Calculated properties

formula & space group & functional & remark & energy of mixing from La2O and La2Se in the P63mc structure [meV/atom] \\
\hline
La4SeO & Cm & DFT-LDA & doubtful: it includes the strain energy of another functional's geometry & 55.67 \\